oxygen vacancy (V_O) in amorphous indium gallium oxide with In:Ga = 1:2, number of atoms: 180, sample index: 2
functional: HSE06 + transition-state theory with r2SCAN prefactors
remark: a learned potential made the glass; not checked against measurements; corrected for the glass's own relaxation
diffusion activation energy of the defect (charge state +2, 100–400 °C): 1.52 eV
log D0 (base 10, D0 in cm²/s) from the Arrhenius relation D = D0 exp(-Ea/kT), q = +2, 100 to 400 °C: -1.4

gas-phase reaction CH3CHO → CH3CO + H
functional: a collision-limit estimate on ωB97M(2)//PBE0-D3(BJ) with Lindemann falloff
remark: not checked against measurements
upper bound on the rate constant as log10(k/s⁻¹), 300 °C, 100 Pa N₂: -17.6

AsH₃ on W(110) precovered with 0.5 ML O in threefold hollow sites, (2×1) cell, associative (non-dissociative) adsorption at 0.88 nm⁻²
functional: r2SCAN+rVV10
remark: at best metastable, as a reacted form is lower in r2SCAN+rVV10
shortest As(adsorbate)-W(surface) bond length: 2.62 angstrom
largest Δd(As-H) on adsorption: -0.014 angstrom

initially bare anatase TiO₂(101) surface at an adsorbed HCl coverage of 7.8 nm⁻², removal of one surface atom as TiCl4(g), 1.16 nm² surface cell
functional: RPBE//r2SCAN+rVV10
remark: not checked against measurements; an upper bound
minimum removal energy over the sites sampled, any ligands coming from the surface: -0.44 eV

hydrogenated amorphous silicon carbonitride (SiCN:H) with 39% H (modelled as Si36N22C28H54), reaction Si-H + HF → Si-F + H2 of one molecule with one Si-H bond, at one 1.5 Å bond picked as typical, with the attacked Si bonded to 1 H, 1 N and 2 C, and the leaving H to 1 Si
functional: PBE0-D3(BJ) on r2SCAN+rVV10 geometries
remark: the same calculation in r2SCAN+rVV10 missed its lab check on reaction energies; the glass is a bond-switching model
energy change on reaction (starting from the free gas and the empty glass, by-product lost to the gas phase, negative if energetically favoured): -1.34 eV

4H-SiC (space group P6₃mc, #186), interstitial Al atom, in the energetically most favorable arrangement on its migration route
functional: DFT (PBEsol)
remark: not checked against measurements
lowest principal value of the elastic dipole tensor for q = +3, EF = E_VBM (positive = expansive): 6.9 eV
intermediate principal value of the elastic dipole tensor (positive = expansive) for charge state +3, Fermi level at the VBM: 21.1 eV
maximum principal elastic dipole, charge +3, EF − E_VBM = 0 (positive for expansion): 21.1 eV

hydrogen-terminated silicon (100) (2×1, one hydrogen per dimer atom) compared to amorphous SiO₂ with 4.1 OH groups per square nanometer, initial uptake of MoCl5 after the inhibitor trimethoxy(propyl)silane (100 Pa; a layer with a one-molecule gap in each cell wherever it stays), gas-phase precursor at a pressure of 10 Pa
functional: transition-state theory on r2SCAN+rVV10 (no better than guessing on published processes)
remark: this method missed its lab check on sticking probabilities; first steps on ideal surfaces, not a film's selectivity; one patch of a glass that a learned potential made; the slab has a lower form; this approach missed its lab check on selectivity; uptake on SiO2 may be too low
log10 relative uptake rate (H-terminated Si vs. SiO₂, 250 °C): -3.8
log10 relative uptake rate (H-terminated Si vs. SiO₂, 400 °C): -2.9
log10 relative uptake rate (H-terminated Si vs. SiO₂, 550 °C): -2.3

bare amorphous InGaZnO4, etch step *Ga + *OH + HCl(g) → *Ga-Cl + H2O(g) (HCl turning OH into H2O, with its Cl going to Ga; once the site has reacted with 1 HCl), 1.16 nm² cell
functional: r2SCAN+rVV10
remark: not checked against measurements; one patch of a glass that a learned potential made; other bonds change too
energy of reaction at the most favorable site found, from isolated reactants to desorbed products: -0.66 eV

gas-phase dissociative electron attachment e⁻ + SnMeBr3 → SnMeBr2⁻ + Br
functional: CCSD(T)//ωB97X-D3(BJ)
remark: not checked against measurements
0 K thermochemical limit for the reaction: -0.02 eV

HF attack on a WO₂(OH)-OWO₂OH cluster representing WO₃ with W–O bond rupture in aqueous medium, 3 additional explicit water molecules, 1 M etchant, pathway in which the metal first binds the incoming group
functional: ωB97M-V/C-PCM//B3LYP-D4
remark: this method missed its lab check; the change with temperature is unreliable; the metal has fewer neighbors than in many solids, so may react far more easily than its film; the metal may hold too few waters; ωB97M-V's barriers on metals are below measured ones; forms with a further bridge, which can be much lower, were left out
log₁₀(k_TST/s⁻¹) per bond (80 °C, [etchant] = 1 M): 4.0

TiN(111), with a full layer of O in the places of the next N, after adsorbing 19.4 F per nm², reaction HF(g) → F(surface) + 1/2 H2(g), 0.93 nm² cell
functional: rev-vdW-DF2//r2SCAN+rVV10
remark: not checked against measurements; a rebuilt layer, which a real surface needn't reach
coverage-averaged reaction energy, 0 → this coverage: -0.60 eV

NH₂NH(ads) → NH₂N(ads) + H(ads) on the Ru(10-15) surface
functional: r2SCAN+rVV10//rev-vdW-DF2
remark: the same calculation in rev-vdW-DF2 missed its lab check
energy barrier for the surface reaction from the adsorbed initial state: 1.27 eV

CrB-type NbB
functional: r2SCAN + Boltzmann transport
remark: this method missed its lab check
electrical resistivity due to phonon scattering at 373 K, current along a: 17.1 μΩ cm
phonon-limited electrical resistivity along b at 373 K: 12.0 μΩ cm
phonon-limited electrical resistivity along c at 373 K: 11.2 μΩ cm
average electrical resistivity over crystal directions at 373 K, phonon scattering only: 13.0 μΩ cm

aqueous-phase splitting by the OH⁻ ion of the In–N linkage in the [In(OH)₃–NH₂]⁻ cluster representing InN at high pH, hydrolysis reaction, 3 additional explicit waters, etchant concentration 1 mol/L
functional: ωB97M-V/C-PCM//B3LYP-D4
remark: this method missed its lab check; continuum solvation is poor at so high a charge; the metal has fewer neighbors than in many solids, so may react far more easily than its film; the metal may hold too few waters; ωB97M-V's barriers on metals are below measured ones
Gibbs free energy of activation ΔG‡ at 25 °C for the greatest climb from the reactants or any previously reached minimum: 17.0 kJ/mol
log₁₀(k_TST/s⁻¹) per bond (25 °C, [etchant] = 1 M): 9.8

one Ru atom on free-standing monolayer 1T-HfSe2 with two Se vacancies, one in each face and as close as they can be
functional: RPBE on r2SCAN+rVV10 geometries
remark: not checked against measurements; the empty opening is metastable; leaving the opening costs more
cross-layer diffusion barrier starting at the landing site: 1.24 eV

Ta replacing a host Li atom at the 180° domain wall lying in the (11-20) plane of ferroelectric LiNbO₃ (R3c), Y-wall geometry, charge state +4, defect at (0.25, 0.25, 0.25) in the paraelectric parent's rhombohedral setting, one defect per 82 Å² of wall area
functional: HSE06 on r2SCAN+rVV10 geometries
remark: not checked against measurements
domain-wall propagation barrier in the absence of the defect, at equal wall area: 0.219 eV

reaction of the WO₃ model cluster WO₂(OH)-OWO₂OH with HF₂⁻ and NH₄⁺ in water that breaks the W–O bond, extra explicit H2O: 3, etchant: 1 M and pre-associated, path: alternative to the lowest found, first step: metal binds the incoming group
functional: PBE0-D3(BJ)/SMD//B3LYP-D4
remark: this method missed its lab check; the metal has fewer neighbors than in many solids, so may react far more easily than its film; the metal may hold too few waters; ωB97M-V's barriers on metals are below measured ones; forms with a further bridge, which can be much lower, were left out
Gibbs free energy of activation ΔG‡ at 25 °C for the greatest climb from the reactants or any previously reached minimum: 49.5 kJ/mol

low-cristobalite SiO₂(101) with 4.9 single silanol groups per square nanometre, reaction O-H* + Ru(EtCp)(dmpd) → O-Ru(EtCp)* + Hdmpd (first ligand exchange; dmpd = 2,4-dimethylpentadienyl), 1.63 nm² surface cell
functional: RPBE//r2SCAN+rVV10
remark: not checked against measurements
adsorption energy of the reactant before it reacts (negative values mean binding): 0.09 eV
E_rxn (separated products vs. separated reactants): 1.19 eV
energy of reaction from isolated reactants to isolated products, at the best site identified: 1.22 eV
energy of the adsorbed products relative to the separated reactants, before desorption: 1.10 eV
desorption energy of the volatile product: 0.08 eV

the gas-phase dissociation WF2(NH2) → WF2 + NH2
functional: ωB97M-V//ωB97X-D3(BJ)
remark: not checked against measurements; a ground state's spin is unsure
0 K bond dissociation energy: 3.73 eV

process H₂O₂ + Sn(OH)₃(OSi(OH)₃) → Sn(OH)₃(OOH) + Si(OH)₄ in the aqueous phase, 1 mol dm⁻³ in pure water, undissociated forms, no explicit solvent
functional: PBE0-D3(BJ)/SMD//B3LYP-D4
remark: checked against only a few measurements
reaction free energy at 25 °C: 14.6 kJ/mol

surface reaction SiCl₂F* → SiCl₂* + F* on the Si-terminated PtSi(011) surface (axes b < a < c)
functional: optB88-vdW//rev-vdW-DF2
remark: not checked against measurements
reaction energy with each species adsorbed separately: -0.21 eV

beta-Si₃N₄, defect pair of Si-site P and Si-site C, charge 0, spin 1/2, about C1 symmetry, nucleus: Si with 4 N at 1.72 to 1.76 Å, 2.73 Å from the atom with the most spin
functional: PBEsol on HSE06 geometries
remark: the isotropic part lacks core polarization
²⁹Si a_iso: -47.2 MHz
axial component b of the ²⁹Si hyperfine tensor (A∥ = a + 2b): -2.31 MHz

Te-alloyed polar Pca2₁ Hf₀.₅Zr₀.₅O₂ with Te on 12.5% of cation sites, fully relaxed (zero stress), one Hf₁₄Zr₁₄Te₄O₆₄ SQS realization, single ferroelectric domain, Voigt axes 1 ∥ long lattice vector and 3 ∥ P counted from fluorite
functional: DFT (PBEsol)
remark: not checked against measurements
piezoelectric coefficient d31: -3.5 pm/V
piezoelectric coefficient d32: -1.7 pm/V
piezoelectric coefficient d15: -4.4 pm/V
piezoelectric coefficient d24: 7.2 pm/V

aqueous cleavage of the B-O bond of [B(OH)F2-OSiH3]⁻ (a cluster model of borosilicate glass) by H3PO4, dissociative mechanism, 3 additional explicit waters, etchant concentration 1 mol/L
functional: ωB97M-V/SMD//B3LYP-D4
remark: this method missed its lab check; rough, as its top isn't a saddle
Gibbs free energy of activation ΔG‡ at 25 °C for the greatest climb from the reactants or any previously reached minimum: 60.5 kJ/mol
log₁₀(k_TST/s⁻¹) per bond (25 °C, [etchant] = 1 M): 2.2
log10 k_Eyring (second order, per bond, k in L mol⁻¹ s⁻¹, dilute limit, 25 °C): 2.2

dissociative ionization of gas-phase SnF₄ by electron impact to give SnF₃⁺ + F + 2e⁻
functional: PBE0-D3(BJ)//ωB97X-D3(BJ)
remark: not checked against measurements
0 K thermochemical limit for the reaction: 14.53 eV

gaseous CF2Cl2, name: dichlorodifluoromethane
functional: binary-encounter-Bethe (BEB) theory on Hartree-Fock orbitals with an ωB97M-V threshold
σ_max (total electron-impact ionization): 8.79 Å²

gas-phase reaction NiCp2 + H2 → NiCpH + CpH
functional: transition-state theory on PBE0-D3(BJ)
remark: not checked against measurements; the saddle lies below the separated products; oxidative addition wasn't searched
log10(k′/s⁻¹), with k′ the pseudo-first-order rate constant at 100 Pa co-reactant and 200 °C: -10.7
log10(k′/s⁻¹), with k′ the pseudo-first-order rate constant at 100 Pa co-reactant and 300 °C: -8.0
log10(k′/s⁻¹), with k′ the pseudo-first-order rate constant at 100 Pa co-reactant and 400 °C: -6.0

monoclinic HfO2 (space group P21/c), interstitial C, net spin 0 μB at charge 0 and 1 μB at charge -1, in a metastable form at charge -1
functional: HISS
remark: a lower electronic state was found; one charge is never the lowest (negative U); the host also self-traps holes; such values missed their lab check
vertical emission energy for radiative hole capture at charge state -1: 2.99 eV

the gas-phase dissociation EtNH2 → NHEt + H, parent molecule: ethylamine
functional: B2GP-PLYP-D3(BJ)//ωB97X-D3(BJ)
remark: not checked against measurements
0 K bond dissociation energy: 4.12 eV

reaction TiCl₄(AsH₃)(g) + e⁻ → TiCl₄⁻(g) + AsH₃⁺(g) + e⁻
functional: PBE0-D3(BJ)//ωB97X-D3(BJ)
remark: not checked against measurements
0 K thermochemical limit for the reaction: 6.98 eV

2H-WS₂ (space group P6₃/mmc, #194), interstitial Mg atom
functional: r2SCAN+rVV10
remark: a lower state may be missing
unpaired-electron count n_unp at a net charge of +2: 0.0
unpaired-electron count n_unp at a net charge of +1: 1
unpaired-electron count n_unp at a net charge of 0: 0.0
Mg local moment for q = +1 (PAW sphere): 0.04 μ_B

the gas-phase dissociation AsO2Br → AsO2 + Br
functional: B2GP-PLYP-D3(BJ)//ωB97X-D3(BJ)
remark: not checked against measurements
0 K bond dissociation energy: 2.07 eV